DFT results

PBE+D3(BJ) gives a two-dimensional crystal of monoclinic AlBr$_{2}$N$_{2}$Nb (Pm) (2 layers) an electron affinity of 4.43 eV.